Calculated properties

crystal & space group & case & functional & surface energy [J/m2] \\
\hline
AgAu2Sc2InO6 & C2/m & (101) surface & DFT-r2SCAN & 0.80 \\
Y$_{4}$Ir$_{3}$TaO$_{14}$(10$\bar{1}$1) & R$\bar{3}$m & - & DFT-r2SCAN & 1.49 \\
Cs2Ga2TeSe3 & P1 & (010) surface & DFT-r2SCAN & 0.10 \\
K$_{2}$As$_{3}$(201) & Fddd & - & DFT-r2SCAN & 0.23 \\
BeGa$_{2}$O$_{4}$(11$\bar{2}$0) & R$\bar{3}$ & - & DFT-r2SCAN & 1.39 \\
Sc$_{3}$Ni$_{5}$B$_{2}$(201) & P4/mbm & - & DFT-r2SCAN & 1.86 \\
Nb$_{2}$Co$_{3}$Al(20$\bar{2}$3) & P6$_{3}$/mmc & - & DFT-r2SCAN & 2.62 \\
Ac$_{2}$MgHfTe$_{6}$(011) & P2$_{1}$/c & - & r²SCAN+rVV10 & 0.57 \\